Calculated properties

GGA-PBE gives B2 ScAl (space group Pm-3m) (+1.5% biaxial strain in the (111) plane) a min. optical phonon freq. at Γ (imag. as negative) of 258.1 cm⁻¹.

EAM (force field) predicts that FeCo$_2$Pd (space group P2/m) has a min. optical phonon freq. at Γ (imag. as negative) of 85.32 cm⁻¹.

rev-vdW-DF2 gives ZrBr4 (space group P2/c) (+3% biaxial strain in the (001) plane) (remark: doubtful) a hole conductivity effective mass (directional harmonic mean) of 1.521 mₑ.

GGA-PBE predicts that an atomically thin sheet of Bi$_3$SbS$_3$Te$_3$ (isotropic in-plane strain of +2%) (remark: doubtful) has an ionization energy of 5.8 eV.

PET-OMat-S (machine-learned potential) predicts that titanium aluminium carbide 312 (space group P6$_3$/mmc) (under biaxial strain of +1.5% in the (0001) plane, other dimensions fixed) has an energy relative to the unstrained structure of 6.917 meV per atom and an average in-plane normal stress (+ tensile, − compressive) of 5.620 GPa.

GFN1-xTB (tight binding) predicts that InGa$_2$AlP$_4$ (space group Amm2) ((100)-plane biaxial strain: -2%) has an energy relative to the unstrained structure of 7.898 meV per atom and an average in-plane normal stress (+ tensile, − compressive) of -2.810 GPa.

PET-OMat-S (machine-learned potential) predicts that MnFeCo$_3$Ni$_3$ (space group P4mm) has an atomic volume of 11 Å3/atom.

PBE+U predicts that SbReVO$_6$ (space group P2$_1$) has a net magnetic moment μ of 0.3 Bohr magnetons per atom.

GGA-PBEsol gives Si$_2$GeSn (space group R3m) (+1.5% [11-20]/[0001] shear strain) a calculated band gap of 0.0 eV.

optB86b-vdW predicts that Sr$_2$NbTiO$_6$ (space group P4/mmm) (pressurized to 16 GPa) has a calculated band gap of 0.0 eV.

GGA-PBEsol predicts that Pb$_4$SnS$_2$Te$_3$ (space group C2/m) ((001)-plane biaxial strain: -1%) has an energy relative to the unstrained structure of 1.948 meV per atom and an average in-plane normal stress (+ tensile, − compressive) of -1.036 GPa.

rev-vdW-DF2 gives SnGeO$_2$ (space group Pmn2$_1$) a calculated minimum vertical band gap of 2.135 eV.